Sb substituting for P in a sheet of P (under +0.8% of biaxial strain in its plane, 3.12% Sb) was studied in PBE (remark: doubtful), where its ionization energy equals 4.96 eV.